Hf2Pd2Al [P4/mbm]; r2SCAN meta-GGA; maximum ρλ over the transport axes 29.6 ×10⁻¹⁶ Ω m²
HfCd [P4/nmm, no. 129]; r2SCAN meta-GGA; lightness in the CIE L*a*b* color space 78; colour parameter a* 8; CIELAB yellow-blue coordinate b* -2; C*_ab 8
CsBiGeO4 [P21/m, no. 11]; r2SCAN meta-GGA; DOS effective mass m_d* of the conduction band 1.9 m_0; conduction band effective density of states N_c at 300 K 6.8e+19 per cm³; splitting between the lowest and second-lowest conduction bands 0.00 eV; effective mass (holes) 5.5 m_0; DOS effective mass m*_DOS (holes) 8.0 m_0; N_V (300 K) 5.6e+20 per cm³
Y3Ga3AlGe2 [P-62m, no. 189]; r2SCAN meta-GGA; maximum ρλ over the transport axes 37.1 ×10⁻¹⁶ Ω m²
NbW6Mo [P4/mmm, no. 123]; r2SCAN meta-GGA; number of electrons in occupied 4d states per Nb atom 4.3; centroid of the occupied Nb 4d PDOS (E_F = 0) -2.77 eV; number of electrons in occupied 5d states per W atom 4.9; centroid of the occupied W 5d PDOS (E_F = 0) -2.91 eV; number of electrons in occupied 4d states per Mo atom 5.2; centroid of the occupied Mo 4d PDOS (E_F = 0) -3.01 eV
NaPbClF2 [Cmcm, no. 63]; r2SCAN meta-GGA; average volume of sodium atoms by Bader partitioning 9.3 Å3; average volume of lead atoms by Bader partitioning 22.4 Å3; average volume of chlorine atoms by Bader partitioning 33.9 Å3; average volume of fluorine atoms by Bader partitioning 14.6 Å3
SrCoTaO5 [C2/c]; r²SCAN+U (remark: elastically unstable); second-order elastic constant C44 18.2 GPa; second-order elastic constant C55 80.9 GPa; second-order elastic constant C66 19.2 GPa; second-order elastic constant C15 50.7 GPa; second-order elastic constant C25 12.8 GPa; second-order elastic constant C35 -13.1 GPa
MgFe2Br8 [C2/m, no. 12]; r²SCAN+U+rVV10 (remark: Some of its fitted couplings may be false, so none of these values can be relied on); average iron spin moment with its induced spin polarisation included 5 Bohr magnetons
C12H12BrP [C2/m, no. 12]; r²SCAN+rVV10; energy above the hull (EAH) 174 meV/atom; cohesion energy 4.86 eV atom⁻¹; mass per unit volume 1.57 g/cm³
V3SiS6 [P63/mcm, no. 193]; r2SCAN meta-GGA; pressure derivative of the band gap -12.9 meV/GPa; computed volume deformation potential of the band gap a_V 0.88 eV; computed slope of the minimum direct gap vs. ln(V/V_0) -3.89 eV; logarithmic derivative of the magnetic moment with respect to volume 1.54; bulk modulus 68.5 GPa
Ti4Zn3Ga [Pmmm, no. 47]; r2SCAN meta-GGA; largest magnetic moment from the spin density integrated over an atomic sphere 0.82 Bohr magnetons
BaPtGa4 [Pmma]; r2SCAN meta-GGA; Im ε_inter at ħω = 3 eV 16; Im ε_inter at ħω = 5 eV 6.7